First-principles data

formula	symmetry	theory	remark	energy relative to the C2221 structure [meV/atom]
quartz (silicon(IV) oxide)	P3221, no. 154	DFT-PBE	doubtful: it includes the strain energy of another functional's geometry	9.48